Calculated properties

ωB97X-D3(BJ) gives gaseous Mg(NH2)(NEt2)⁻ (doublet, anion of: amido(diethylamido)magnesium) a net atomic charge of magnesium in the Hirshfeld scheme of 0.05 e, a net Hirshfeld charge on the amido (NH2) group of -0.47 e, a Hirshfeld partial charge on the diethylamino group of -0.59 e, a Hirshfeld atomic spin population of magnesium of 0.81, a Hirshfeld spin on NH2 of 0.06 and a Hirshfeld α − β electron population on the N(CH₂CH₃)₂ ligand of 0.12.
RPBE//rev-vdW-DF2 predicts that AlH3Cl* on Al/Sc-terminated Al3Sc(111) (remark: the same calculation in rev-vdW-DF2 missed its lab check; some starts fell apart, so it may be short-lived) has a formation energy referenced to solid Al and gas-phase HCl and H2 of -1.22 eV.
rev-vdW-DF2 gives 1L-MoS2 on polar 1L-Ga2S3 (α-In2Se3 type) (√3×√3 polar layer rotated 30° and strained to the 2×2 MoS2 lattice, with its polarization and tetrahedrally coordinated side toward the overlayer) (remark: not checked against measurements) a layer-layer binding energy of 15.27 meV/Å², an interlayer spacing d (between the facing atomic planes) of 3.350 Å and a vacuum-to-vacuum electrostatic potential step (top minus bottom) of 1.282 V.
harmonic transition-state theory on RPBE//rev-vdW-DF2 gives CH3CHCH* → CH3CCH* + H* on Al/Ni-terminated NiAl(110) a lg(k_fwd/s⁻¹) at 200 °C of 5.4, a lg(k_fwd/s⁻¹) at 300 °C of 6.7, a lg(k_fwd/s⁻¹) at 400 °C of 7.6 and a log10 of the reverse rate coefficient in s⁻¹ per surface site at 300 °C, for unit coverages of the reacting species of 3.8.
DFT (r2SCAN) predicts that an In atom (bonded to 5 O; 3.54 Å from the defect) at an O vacancy holding one H (charge -1; as H on metal; the missing O was bonded to 1 In, 1 Ga and 2 Zn; nearest metals In at 1.9 Å, Ga at 1.9 Å, Zn at 2.4 Å, Zn at 2.4 Å and Zn at 3.4 Å) in amorphous In-Ga-Zn oxide (In:Ga:Zn = 2:1:3) (remark: not checked against measurements; a learned potential made the glass; it may ionize in a larger cell; metals trap two of the electrons, and in HSE06 such forms are almost never as stable as charge +1; without the cell's charged background, about 0.2 eV higher per unit of positive charge; with the core hole its sign may differ) has an initial-state chemical shift of the In 1s binding energy from its mean in the defect-free film of -0.69 eV and an initial-state contribution to the In 1s binding energy shift, referenced to the same atom with no defect present of -0.01 eV.
r2SCAN+rVV10 predicts that monoclinic (P21/c) HfO2 with Ti on 6.25% of the cation sites (clamped to the polar phase's (111) plane at 0% biaxial strain, in its own lowest orientation, one quasi-random Hf30Ti2O64 cell) (remark: not checked against measurements; the monoclinic phase is strongly distorted) has a total energy relative to the ferroelectric orthorhombic (Pca2_1) film of 29.6 meV per formula unit.
rev-vdW-DF2//r2SCAN+rVV10 predicts that the reaction O-[C3H9Si]* + MoOCl4 → O-MoCl4(O[C3H9Si])* at a full inhibitor layer of (dimethylamino)trimethylsilane (bound by SiMe3(NMe2) + H* → SiC3H9* + C2H7N; 2.8 per nm²) on a-SiO2 with a surface OH coverage of 4.1 per nm² (cell footprint 1.45 nm²) (remark: not checked against measurements; one patch of a glass that a learned potential made; the slab has a lower form) has a TS energy relative to separated reactants of 1.58 eV, a barrier height measured from the adsorbed state of 2.03 eV and a final-state energy with products adsorbed, relative to reactants at infinite separation of 0.13 eV.
ωB97M(2)//PBE0-D3(BJ) gives the gas-phase reaction Zr(MeCp)(OtBu)3 → Zr(MeCp)(OH)(OtBu)2 + Me2C=CH2 (remark: not checked against measurements) a ΔH^‡(298 K), single step of 247.7 kJ/mol.
r2SCAN+rVV10//rev-vdW-DF2 gives CH3Cl* dissociation to CH3* + Cl* at the (111) surface of iridium (remark: the same calculation in rev-vdW-DF2 missed its lab check; a stray imaginary mode, so a lower structure may lie near; the program warned about an electronic state) a forward barrier Ea,fwd, referenced to the adsorbed reactant of 1.07 eV and an ETS − E(gas-phase reactant) of 0.32 eV.
ωB97X-D3(BJ) gives the transition state of the gas-phase insertion SiH2Cl2 + SiH2 → SiH2ClSiH2Cl (singlet path) a distance between the Si and Cl atoms of the bond being broken of 2.17 Å, a Mayer bond order of the breaking Si–Cl bond of 0.81, a forming-bond distance r(Si–Si) of 2.60 Å, a Mayer bond order of the forming Si-Si bond of 0.56, a r_Si–Cl (forming bond) of 2.35 Å and a Mayer bond order of the developing silicon–chlorine bond of 0.58.
CCSD(T)//ωB97X-D3(BJ) predicts that the GeF2 + Br⁺ + 2e⁻ channel in the electron ionization of gas-phase GeF2Br (remark: not checked against measurements) has a thermochemical threshold Eth(0 K) of 12.69 eV.
HSE06 on r2SCAN+rVV10 geometries predicts that layered hexagonal (held flat) GaN with Gd on 8.33% of the cation sites (clamped to the wurtzite phase's (0001) plane at 0% biaxial strain, one quasi-random Ga44Gd4N48 cell) (remark: this method missed its lab check; 4f levels left out) has a calculated E_gap (counting any defect levels) of 3.04 eV.